{"compound": "amorphous gallium zinc oxide with an atomic Ga:Zn ratio of 1:1", "system": "O atom (bonded to 1 Ga and 2 Zn; 2.83 Å from the defect) at an O vacancy holding one H (charge +1; as H on metal; the missing O was bonded to 3 Ga; nearest metals Ga at 1.9 Å, Ga at 2.4 Å, Ga at 2.8 Å, Zn at 2.9 Å and Zn at 3.4 Å)", "method": "DFT-r2SCAN", "remark": "not checked against measurements; a learned potential made the glass; without the cell's charged background, about 0.2 eV higher per unit of positive charge; with the core hole its sign may differ", "O 1s binding energy shift without final-state effects, relative to the O average in the defect-free film [eV]": -0.04, "initial-state O 1s core-level binding energy shift relative to the same atom in the defect-free structure [eV]": -0.18}
{"compound": "NiSi2", "space_group": "Fm-3m, no. 225", "system": "vacancy-mediated Au diffusion, substituting for Si, as a complex with a vacant Si site", "method": "DFT-r2SCAN", "remark": "not checked against measurements; activation energies built on it missed their lab check", "Em (3D) [eV]": 1.42, "peak energy of the highest impurity–vacancy exchange step, measured from the most strongly bound impurity–vacancy pair [eV]": 1.42}
{"compound": "fluorinated anatase TiO2(001) slab (F_term = 4.7 nm⁻²) + 6.2 HF nm⁻²", "system": "reaction HF(g) → HF(surface, split or whole), surface unit cell of 1.28 nm²", "method": "r2SCAN+rVV10", "remark": "not checked against measurements; a rebuilt layer, which a real surface needn't reach", "mean energy change of the reaction on going from zero to this coverage [eV]": -1.26, "ΔEr averaged over the coverage interval starting at 4.7 nm⁻² and ending at this coverage [eV]": -1.15}
{"compound": "amorphous SiO2 with a monoclinic HfO2(001) overlayer", "system": "O atom (bonded to 1 H at 0.96 Å, 1 Si at 1.69 Å and 1 Hf at 2.40 Å; bonded to the added H; 1.0 Å into the amorphous SiO2 from the interface) at an O vacancy with added 2 H (charge +4; 0.5 Å into the amorphous SiO2 from the interface) in a stack", "method": "r2SCAN ΔSCF on HSE06 geometries", "remark": "atoms' shifts narrowly missed their lab check; one small model of the interface; atoms move off their sites; the passivant doesn't stay bonded at the defect; includes this model's interface dipole", "EB(O 1s) − mean EB(O 1s, interior of defect-free monoclinic HfO2) [eV]": 4.56}